Simulation summary

Crystal  Symmetry  Theory  Remark  Magnetic moment [μB per atom]
Ti₃OsB₄  Amm2  r²SCAN  the magnetic order is undecided  0.03
CaCuAl4  Cmcm  r²SCAN  -  0.00
CaY₃In₄  R3̄m  r²SCAN+rVV10  -  0.00
La₄MgSi₃O₁₃  P6₃  r²SCAN  -  0.00
BaSeF  C2/m  r²SCAN  -  0.00
Sc₃PdGa₃  C2/m  r²SCAN  -  0.00
BaGe₄O₉  P6̄c2  r²SCAN  -  0.00
Si₂Te  Cmcm  optB86b-vdW  -  0.00
Rh2IrTe6  C2/m  optB86b-vdW  -  0.00
Cs₂AgNbSe₄  Fddd  r²SCAN  -  0.00
Co₅Ru₃  Cmmm  r²SCAN  -  1.56
Sc₃Ge₄  Cmcm  PBEsol  -  0.00
SrPdIn₂  Cmcm  optB86b-vdW  -  0.00
NbMn₂Ni₉  P4/mmm  r²SCAN  the magnetic order is undecided  0.94
ZrGeO4  I41/a  r²SCANh  -  0.00
Ba₇In₃O₂  Cmmm  r²SCAN  the magnetic order is undecided  0.05